DFT results

According to hybrid DFT (HSE06), trigonal Sc3HfSn2N2 (No. 156) (remark: doubtful: it includes the strain energy of another functional's geometry) has a formation energy of -1.31 eV per atom. At the DFT (r2SCAN) level, tetragonal Mg4RhAg (No. 123) (under 4.5 GPa pressure) (remark: without LO-TO splitting) shows a highest zone-center phonon of 363 cm⁻¹. At the MS0 level, rhombohedral perovskite KNbO3 (under biaxial strain of +2.4% in the (11-20) plane) shows an energy relative to the unstrained cell of 9.024 meV/atom and a mean in-plane stress, positive in tension of 4.628 GPa. At the DFT (PBEsol) level, cinnabar-type CdTe (remark: doubtful: the gap is so narrow that the bands may be crossed or inverted) shows a calculated band gap of 0.10 eV. Experimentally, CdTe (F-43m) has a band gap of 1.45 eV (bulk).